Compound	Symmetry	System	Method	Remark	Surface energy [J/m2]
B2 YAl	-	(110) slab, 5.0 Å thick layer	r²SCAN+rVV10	-	1.24
tetragonal TaWMo	I4mm	(100) slab, 12.7 Å thick layer	DFT (LDA)	doubtful: it includes the strain energy of another functional's geometry	4.29
orthorhombic Y6PdCu5	Cmmm	(010) slab, 14.6 Å thick layer	DFT-HSE06	doubtful: it includes the strain energy of another functional's geometry	1.13
monoclinic Ba3Zn2P4	C2/m	(010) slab, 4.3 Å thick layer	DFT-PBEsol	-	0.72